| formula | theory | log10 of the free electron concentration in cm⁻³ | donor supersaturation Δμ [eV] |
|---|---|---|---|
| Si-doped AlGaN (81% Al, [Si] = 10^19.1 cm⁻³) grown at 1050 °C with Δμ(N) = −0.1 eV | r2SCAN (Freysoldt) | 16.26 | 0.362 |